First-principles data

| Formula | Symmetry | System | Functional | Substitution energy [eV] |
|---|---|---|---|---|
| In$_{2}$Ga$_{2}$AlSb$_{5}$ | C2, No. 5 | Pb substituting for Ga (Pb$_{\mathrm{Ga}}$) (site 2 of 2), 1 in every 6 substituted | DFT-r2SCAN | 1.03 |